Computed values

HSE06-D3(BJ)//r²SCAN+rVV10 gives the reaction AsH2* + H* → AsH* + H2(g) (elimination from an adsorbed fragment; the group's H leaves with the other site's H) at two bonded surface atoms (Ge-AsH2 and Ge-H) on silicon (110) passivated with hydrogen except at the sites involved (periodic cell with a 1.25 nm² cross section) (remark: its k-points omit Γ, so the gap may be too wide) a theoretical HOMO–LUMO gap of the thin slab before reaction (including surface states) of 2.47 eV, an E_HOMO − E_vac of the slab before the reaction step of -5.54 eV, a pre-reaction slab LUMO (vs. vacuum) of -3.07 eV and a theoretical thin-slab E_g at the TS including surface states of 1.50 eV. HSE06-D3(BJ)//r²SCAN+rVV10 predicts that the reaction NH3(g) + CH3* → NH2* + CH4(g) (exchange with a surface group; the molecule's H atom bonds to the surface group's C atom, and the rest of the molecule stays on the surface) at a surface Ga atom on Al0.5Ga0.5N(0001) surface, elsewhere covered by H (H on three top atoms in four, a neighbouring Ga bears H, 1.02 nm² cell) (remark: its k-points omit Γ, so the gap may be too wide; one random arrangement of the alloy) has a theoretical HOMO–LUMO gap of the thin slab before reaction (including surface states) of 4.48 eV, an E_HOMO − E_vac of the slab before the reaction step of -8.05 eV, a pre-reaction slab LUMO (vs. vacuum) of -3.57 eV, a theoretical gap between the highest occupied and lowest unoccupied levels of the reacted thin slab (surface states included, any gaseous product removed) of 4.53 eV, a position of the slab's highest filled level on the vacuum scale following the reaction and release of any volatile product of -7.69 eV and an E_LUMO of the reacted slab vs. vacuum (any gas-phase product removed) of -3.16 eV. HSE06-D3(BJ)//r²SCAN+rVV10 predicts that the etch step *GaF3 + *O + HF(g) + H2O(g) → *GaF3-F + *O-H + H2O(g) (HF splitting its H-F bond over GaF3 and O, with H2O as the proton's relay) on Ga2O3(010) (β phase) with a fluorinated surface of 2.9 terminal and 8.7 bridging F per square nanometre (periodic slab with a lateral area of 1.37 nm²) (remark: the surface is metastable, as it has a lower form) has a theoretical HOMO–LUMO gap of the thin slab before the step, including surface states of 4.51 eV, an E_HOMO − E_vac of the slab before reaction of -9.86 eV, an E_LUMO (slab, before reaction, vs. vacuum) of -5.35 eV, a theoretical electronic band gap of the thin slab model at the end of the step, including surface states, with any evolved gas removed of 4.57 eV, a highest occupied orbital energy ε_HOMO of the slab relative to E_vac (post-step, any volatile product removed) of -10.35 eV and an E_LUMO − E_vac of the slab (after the step, any gaseous product desorbed) of -5.79 eV. HSE06-D3(BJ)//r²SCAN+rVV10 predicts that the etch step (*O)SnF3 + H2O(g) → *OH + SnF3(OH)(g) (H2O breaking the last Sn-O back bond; once the site has reacted with 2 HF; Sn in place of the reacting Si atom; the site also has a dative bond to *OH) on α-cristobalite SiO2(101) surface with 4.9 single silanols/nm² (periodic slab with a lateral area of 1.63 nm²) (remark: other bonds change too) has a theoretical electronic band gap of the thin slab model at the end of the step, including surface states, with any evolved gas removed of 7.25 eV, a highest occupied orbital energy ε_HOMO of the slab relative to E_vac (post-step, any volatile product removed) of -8.52 eV and an E_LUMO − E_vac of the slab (after the step, any gaseous product desorbed) of -1.27 eV.